1. SnGe (space group P3m1), neutral vacant Ge site (site 3 of 4), 32-atom cell: LDA average nearest-neighbor outward relaxation at the defect site -0.401 Å, largest displacement of a host atom 0.752 Å
2. W4Te3SSe4 (space group Pm): r2SCAN (remark: doubtful: it includes the strain energy of another functional's geometry) formation energy -0.4 eV/atom
3. PtPdSe2S2, sheet: PBE0@PBE calculated bandgap energy 2.8 eV
4. ZrSiGeO6 (space group P2): PBE average electron effective mass 0.75 mₑ